Ce2ScB4 (space group R-3m); DFT-PBE; bulk modulus 89 GPa